With DFT-r2SCAN, we obtain for the (001) surface of Co3NiSi4 in P1 (no spin) a γ$_{surf}$ of 1.46 J/m2.

With G0W0 from r2SCAN, before the exciton, we obtain for c-BP a calculated G0W0 band gap without excitonic effects of 2.15 eV.

Calculations on Mo$_{2}$O$_{3}$ in Pbcn with r2SCAN+U yield a ΔE$_{f}$ of -1.92 eV/atom.

Calculations on AlSiO3 in P-31m with DFT-r2SCAN yield a net magnetization of 0.00 μ_B/atom.

With vdW-DF3-opt2, we obtain for Pb$_{3}$Ta$_{2}$SeS$_{3}$ in R3m a net magnetization of 0.00 μ_B/atom.

With r2SCAN+rVV10, we obtain for N$_{2}$S$_{3}$O$_{2}$ in C2/c a net magnetization of 0.00 μ_B/atom.

Calculations on Hf$_{7}$Se$_{12}$S$_{2}$ in P$\bar{3}$ with r2SCAN+rVV10 yield a volume of 24.5 Å³ per atom.

With DFT-r2SCAN, we obtain for RbGd$_{2}$H$_{2}$S$_{2}$ in R$\bar{3}$m a ΔE$_{f}$ of -1.50 eV/atom.